First-principles data

According to r²SCAN, the (131) YNiSi3 surface (Cmmm) (remark: on (131), next to Ni) has a r²SCAN barrier height ΔE‡ for dissociating adsorbed H2 of 0.17 eV and a transition-state energy E_TS for dissociative adsorption of H2 (r²SCAN) of -0.29 eV.
According to r2SCAN, against HSE06's band edges, Cl_i in Sn3GeO8 (Immm) has a donor ionization energy ΔE_D from the conduction band edge of 0.84 eV and a depth of the defect's deepest level from the nearer band edge of 0.84 eV.
According to a search for hops corrected in HSE06 (with a learned potential, which alone relaxed some or all structures), beta-tantalum oxynitride has a copper interstitial migration energy along the most favorable pathway (HSE06) of 2.22 eV.
At the r2SCAN, against HSE06's band edges level, Mn_B in cubic boron phosphide shows a donor ionization energy ΔE_D from the conduction band edge of 1.55 eV, an acceptor charge transition level referenced to the VBM of 1.78 eV and a depth of the defect's deepest level from the nearer band edge of 0.41 eV.